## bare Al(111), Cl atom (bonded to W) of intact adsorbed WCl5, coverage 0.91 per nm²
RPBE ΔSCF on r2SCAN+rVV10 geometries results
remark: its lab check passed, but had no case like this; may be in another magnetic state; a charge-transfer final state, so the main line may lie higher
Cl 2p3/2 binding energy (referenced to the Fermi level, calibrated to one measured line): 197.29 eV

## InP in #216, As substituting for P at the In core of a 30° Shockley partial, Burgers vector 1/6⟨112⟩, line along ⟨110⟩, glide plane (111), core structure: glide set, with its core atoms paired along the line, one defect per 16.7 Å of line
r²SCAN results
As nearest-neighbour distance at the dislocation core (q = 0): 2.61 angstrom
Löwdin charge on As at the dislocation core in charge state 0: -0.27 e
distance r from the core center, most stable site, charge state 0: 3.6 angstrom
excess Voronoi volume, in the undecorated dislocation core, of the lowest-energy site for defect charge 0: 3.9 %